DFT results

## Al$_{4}$Ca (I4/mmm), C$_{\mathrm{i}}$ defect
LAK + defect scattering theory results
remark: not checked against measurements; may depend on the cell's size
average residual resistivity per at.% over crystal directions, dilute limit: 58.5 μΩ cm per at.%

## reaction 4 IrAl(s) + Ir(acac)3(g) → 2 Al2O3(s) + 5 Ir(s) + 39/4 C(s) + 21/4 CH4(g), acac: acetylacetonate
r2SCAN+rVV10//rev-vdW-DF2 results
remark: this method missed its lab check, putting depositions too far uphill
electronic reaction energy ΔE$_{r}$: -18.66 eV
reaction free energy at 200 °C with each gas at 1 bar: -20.79 eV
reaction free energy at 300 °C with each gas at 1 bar: -21.14 eV
reaction free energy at 400 °C with each gas at 1 bar: -21.48 eV

## gas-phase reaction Cd(OEt)2 → CdH(OEt) + MeCHO
r2SCAN-D4//PBE0-D3(BJ) results
remark: not checked against measurements
reaction enthalpy at 298 K: 53.3 kJ mol⁻¹

## a-Al$_{2}$O$_{3}$ with a surface OH coverage of 7.2 per nm², reaction PH2(tBu) → C4H10P* + H* (by P-H scission, with the H going to the surface's O; PH2(tBu) = (tert-butyl)phosphine), 1.11 nm² periodic slab model
rev-vdW-DF2//r2SCAN+rVV10 results
remark: r2SCAN+rVV10 missed its lab check on barriers; a lower path may exist; one patch of a glass that a learned potential made; the slab has a lower form
reaction barrier from the adsorbed state: 1.70 eV
E$_{TS}$ relative to the separated reactants: 0.85 eV